formula & system & functional & r(Al–Cl) for the bond made in the reaction [Å] & bond order (Mayer) of the Al–Cl bond formed on going from reactants to products \\
\hline
product complex of the gas-phase ligand exchange CoCl2 + Al(N(CH3)2)3 → Co(N(CH3)2)Cl + Al(N(CH3)2)2Cl & spin multiplicity 4 & ωB97X-D3(BJ) & 2.13 & 1.16 \\
intermediate in the gas-phase ligand metathesis SnCl$_2$ + AlI$_3$ → SnClI + AlClI$_2$ & S = 0, new bonds formed and old bonds not yet broken & ωB97X-D3(BJ) & 2.23 & 0.77 \\
precursor complex in the gas-phase ligand metathesis of IrCl3 with Al(C2H5)3 giving Ir(C2H5)Cl2 and Al(C2H5)2Cl & 2S+1 = 3 & ωB97X-D3(BJ) & 2.35 & 0.64 \\